Simulation summary

GaAs (space group F$\bar{4}$3m), substitutional C on the Ga site at the Ga-core 30° Shockley partial, Burgers vector 1/6⟨112⟩, line along ⟨110⟩, glide plane (111), core structure: glide set, with its core atoms paired along the line, one defect per 16.0 Å of line | HSE06 on r²SCAN geometries (remark: the same calculation in r2SCAN missed its lab check in Si; includes the potential of a charged line, which depends on the cell) | segregation energy to the dislocation with E$_F$ at VBM + 0.42 eV, sign chosen so that positive means attraction 1.35 eV | segregation energy to the dislocation with E$_F$ at VBM + 1.27 eV, sign chosen so that positive means attraction 1.41 eV
breaking of the silicon-silicon bond in Si(OH)$_3$-SiH$_3$ (a molecular model of silicon) by the F⁻ ion in water, 3 added explicit waters, c(etchant) = 1 mol/L, along the associative path | LC-ωPBE-D3(BJ)/SMD//B3LYP-D4 (remark: this method missed its lab check) | Gibbs free energy of association of the separated reactants into the reactant complex at 25 °C 16.0 kJ/mol | G$_{rel}$ of the 1st TS (forming Si–F bond, 25 °C, zero at separated reactants) 50.2 kJ/mol | free-energy difference at 25 °C (first intermediate, an adduct, minus separated reactants) 37.7 kJ/mol | relative Gibbs energy of TS2 (Si-Si cleavage, 25 °C, separated reactants = 0) 71.0 kJ/mol | Gibbs energy of the 2nd intermediate with respect to the infinitely separated reactants at 25 °C (bond ruptured, new group attached to the centre) 44.5 kJ/mol | ΔG(separated reactants → H-transfer TS3) at 25 °C 43.8 kJ/mol
gas-phase reaction Hf(MeCp)F3 → Hf(MeCp)F2 + F | r²SCAN-D4//PBE0-D3(BJ) (remark: not checked against measurements) | DH_298 (bond dissociation enthalpy) 648.8 kJ/mol
rock-salt MgO, bismuth replacing magnesium | r²SCAN with HSE06 band edges (remark: an unsure finite-size correction; such peaks were too low in GaN) | free-to-bound emission peak (radiative electron capture, initial q = +2) 3.77 eV